| crystal | space group | theory | D(E) averaged from about 0.4 eV below to about 0.4 eV above EF [states/eV per atom] |
|---|---|---|---|
| BaPtSi | P213 | rVV10 | 0.288 |